one-shot HSE06 on r2SCAN+rVV10 orbitals and geometries run on a free-standing (001) film of 6 cation layers cut from antipolar orthorhombic (Pbca) HfO2, indexed on a 10.0 × 5.2 × 5.0 Å cell, bare, doped with 1 Ti for Hf per 52 Å² cell, dopants in the second cation layer (remark: the same calculation in r2SCAN+rVV10 missed its lab check) finished: ΔE_seg(Ti) referenced to the slab centre (favourable if < 0) = -0.026 eV per Ti